Within r2SCAN, the (110) face of Zr5C2N3 in #139 (thickness t = 6.9 Å) is found to have a surface energy of 1.6 J/m2.
Within SG4, the (110) face of Hf2TiNi in #123 (thickness t = 4.4 Å) (remark: doubtful: it includes the strain energy of another functional's geometry) is found to have a surface energy of 1.8 J/m2.
The (100) face of LaCuZnGa2 in #119 (thickness t = 8.5 Å) was studied in PET-MAD-S 1.6 (machine-learned potential), where its surface energy equals 1.3 J/m2.
Within PBEsol+D3, the (11-20) face of rhombohedral In2O3 (thickness t = 11.0 Å) (remark: doubtful: it includes the strain energy of another functional's geometry) is found to have a surface energy of 1.7 J/m2.
Within rev-vdW-DF2+SOC, the (100) face of CrAs2 in #12 (thickness t = 3.8 Å) (remark: doubtful: it includes the strain energy of another functional's geometry) is found to have a surface energy of 1.0 J/m2.
Within PBEsol, the (11-20) face of ordered Mg2RhSn0.5Ge0.5 in #187 (thickness t = 4.4 Å) is found to have a surface energy of 1.1 J/m2.
Within optB88-vdW, the (010) surface of Hf2RuSi2 in C2/m (4.0 Å film) (remark: doubtful: it includes the strain energy of another functional's geometry) is found to have a surface energy of 2.4 J/m2.
The (100) face of TaRh2Zn in #139 (thickness t = 10.2 Å) was studied in WC (remark: doubtful: it includes the strain energy of another functional's geometry), where its surface energy equals 2.6 J/m2.